First-principles data

Crystal  Symmetry  Method  Remark  Highest zone-center phonon frequency [cm⁻¹]
AuCo₃Hf₄  Pm  SevenNet-l3i5 (machine-learned potential)  without LO-TO splitting  177
Ta2Re4Mo  C2/m  GGA-PBEsol  without LO-TO splitting  235